crystal; space group; functional; lattice constant a [Å]; cell parameter along the c axis [Å]; density ρ [g/cc]; nearest-neighbor distance averaged over all atoms [Å]; shortest S–X distance (X in the first shell) [Å]; maximum distance from S to its first-shell neighbors [Å]
WS3; P6/mmm; DFT (PBEsol); 9.028; 4.636; 4.263; 2.323; 2.318; 2.328